DFT results

NiTaGe(100) surface (space group #62), 6.2 Å film / HSE06 (remark: doubtful: it includes the strain energy of another functional's geometry) / surface energy per unit area: 3.0 J/m^2
C15 Co$_2$Ti (space group #227), copper at the titanium position (CuTi), 1 in 8 / r2SCAN / substitution energy: 1.3 eV
Al$_4$NiPt$_3$ (space group #123), neutral vacant nickel site (VNi), 32-atom cell, from the pure elements / PBEsol / ΔE$_f$: 1.0 eV
Zn$_2$SrF$_6$ (space group #12) / HSE06 / shortest interatomic distance: 1.971 Å
eta-carbide-type Ni$_2$Ti$_4$O, nitrogen at the oxygen position (NO), 1 in 4 / r2SCAN / near-Fermi-level density of states (DOS, window half-width ≈ 0.4 eV): 0.773 states/eV per atom / spin polarization ratio near the Fermi energy: 21.43 % / net μ$_{spin}$ per cell: 10.3 μB / highest spin moment of any atom: 0.452 μB
TaNbW6 (space group P4/mmm), neutral Nb-on-Ta antisite, 32-atom cell, from the pure elements / optB88-vdW (remark: doubtful: it includes the strain energy of another functional's geometry) / ΔE$_f$: 0.1 eV
AgBSe$_2$ (space group #2) / PET-MAD-S 1.6+D3(BJ) (machine-learned potential) / compression modulus: 17 GPa
Sn$_4$CuNi$_2$(10$\bar{1}$1) surface (space group #166), 7.1 Å film / LDA / surface energy per unit area: 1.2 J/m^2